Compound & System & Method & Remark & Intrinsic-atomic-orbital (IAO) charge of Ga (ground state) [e] \\
\hline
In$_{0.5}$Ga$_{0.5}$As(110) with an overlayer of Al$_2$O$_3$ & Ga atom (bonded to 1 F at 1.92 Å and 3 As at 2.43 to 2.57 Å; bonded to the added F; 1.4 Å into the In0.5Ga0.5As from the interface) at an As dangling bond (backed by two Ga and one In) with added F (charge -2; 1.7 Å into the In0.5Ga0.5As from the interface) in a stack & HSE06 & one small model of the interface; the alloy is an ordered stand-in; the passivant doesn't stay bonded at the defect; the defect has rebonded away from its first site & 0.39 \\
amorphous HfO$_2$/amorphous InGa$_3$Zn$_2$O$_8$ heterostructure & Ga atom (bonded to 3 O at 1.83 to 1.84 Å and 1 N at 1.87 Å; bonded to the added N; 6.8 Å into the amorphous InGa3Zn2O8 from the interface) at N on O's site with added H (charge 0; 4.9 Å into the amorphous InGa3Zn2O8 from the interface) in a stack & HSE06 & one small model of the interface; includes a wider rearrangement of the stack & 0.96 \\
Al$_{0.25}$Ga$_{0.75}$N grown pseudomorphically on GaN(0001) & Ga atom (bonded to 3 N at 1.96 to 2.00 Å; 1.9 Å from the defect's centre; 3.5 Å into the Al0.25Ga0.75N from the interface at the N face (000-1) of GaN) at an N vacancy (charge 0; spin moment 1 μB; 4.1 Å into the Al0.25Ga0.75N from the interface at the N face (000-1) of GaN) in a stack & HSE06 & one small model of the interface; the alloy is an ordered stand-in & 0.60 \\
amorphous HfO$_2$/amorphous In$_3$GaZn$_2$O$_8$ heterostructure & Ga atom (bonded to 1 H at 1.69 Å and 3 O at 1.79 to 1.85 Å; bonded to the added H; 1.0 Å into the amorphous In3GaZn2O8 from the interface) at an O vacancy with added 2 H (charge +2; 0.4 Å into the amorphous In3GaZn2O8 from the interface) in a stack & HSE06 & one small model of the interface & 0.88 \\
amorphous Al2O3 on amorphous InGaZnO4 & Ga atom (bonded to 4 O at 1.82 to 1.87 Å; 1.8 Å from the defect's centre; 2.5 Å into the amorphous InGaZnO4 from the interface) at an O vacancy (charge +2; 3.9 Å into the amorphous InGaZnO4 from the interface) in a stack & HSE06 & one small model of the interface; includes a wider rearrangement of the stack; an unsure alignment & 0.99 \\